Computed values

[hybrid DFT (HSE06)] tetragonal AcSBr (P4/nmm), [001] axis strained uniaxially by -2.4%: calculated E_gap = 4.17 eV
[BEEF-vdW] Sr5Se4Te (Immm), +3.6% uniaxial strain along [001], other dimensions held: calculated E_gap = 2.17 eV
[hybrid DFT (HSE06)] tetragonal BeC₂ (P4₂/mnm): calculated E_gap = 2.66 eV
[DFT (PBEsol)] orthorhombic ZnHgSe₂ (Pna2₁) (remark: doubtful: the gap is so narrow that the bands may be crossed or inverted): calculated E_gap = 0.06 eV